Simulation summary

Crystal, Symmetry, System, Theory, Average DOS within approximately ±0.2 eV of the Fermi level [states/eV per atom], Average Fermi velocity [10⁵ m/s], Spin polarization P close to the Fermi level [%], max. atomic spin moment m_s [Bohr magnetons]
intermetallic CoPt2Sn, P4/mmm, same cell size and shape as RhPt2Sn, GGA-PBEsol, 0.728, 1.947, -67.51, 1.083